First-principles data

Nb2Pd3Se8 (Pbam, #55), As_Se center, Wyckoff site 4g, x = 0.03, y = 0.84, z = 0 by r2SCAN with HSE06 band edges -> (0/-1) defect level above the top of the valence band 0.43 eV, (0/-1) defect level below the bottom of the conduction band 0.58 eV
perovskite GdVO3, Va_Gd⁰ center, at the Gd-rich extreme by r2SCAN+U -> formation energy E_f 6.8 eV
TlAlBr4 (P2/c), (001) surface, ending in half a plane of Tl over Br, from the bulk band edges by r2SCAN+rVV10 -> conduction band minimum below the vacuum level 2.2 eV
Pb0.733Ag0.267Se (Fm-3m, #225), disordered solid solution by r2SCAN+rVV10 -> mean atomic volume 26 Å^3/atom
AlAs, Cr migration by the interstitial mechanism, zinc-blende, charge +1, unpaired electrons: 5 by HSE06 -> activation energy for 3D migration 0.71 eV
TlBiS2 (R-3m, #166), v_Bi center by r2SCAN+rVV10 with HSE06 band edges (remark: further charges may be stable) -> (+1/-3) defect level above the top of the valence band 0.09 eV, (+1/-3) defect level below the bottom of the conduction band 0.75 eV
(11-20)-oriented Ag3BiS3 surface (R3c, #161), Ag termination above AgS2, from the bulk band edges by r2SCAN -> conduction band minimum below the vacuum level 4.0 eV
(210)-oriented ordered Ba0.25Sr0.75O surface (Pm-3m, #221), SrO (out of BaSrO2) termination above Sr2O2, from the bulk band edges by HSE06 -> ionization energy 4.2 eV